DFT results

compound  system  theory  remark  result
a bilayer of GaSe-type Ga2SSe (S-Ga-Ga-Se from the bottom) on H-MoTe2 in AbA CaaC stacking  sites lettered from the bottom, anions in capitals, strained to a common lattice  optB86b-vdW  not checked against measurements  valence band maximum with respect to the top-surface vacuum level -4.848 eV; vacuum-aligned CBM (top-side vacuum reference) -3.878 eV
clean (1̄11) face of ZrO₂ in the monoclinic phase  Co atom (in C12H10Co2O6; bonded to 6 C and Co) of reacted dicobalt hexacarbonyl tert-butylacetylene (rearranged), coverage 0.75 per nm²  r2SCAN ΔSCF on r2SCAN+rVV10 geometries  its lab check passed, but had no case like this; its calibration, in a metal, may not carry over; other products may be lower; less sure for a transition metal in a compound  Co 2p3/2 core ionization energy (relative to the vacuum level of the surface with no adsorbate, calibrated using one experimental peak) 786.44 eV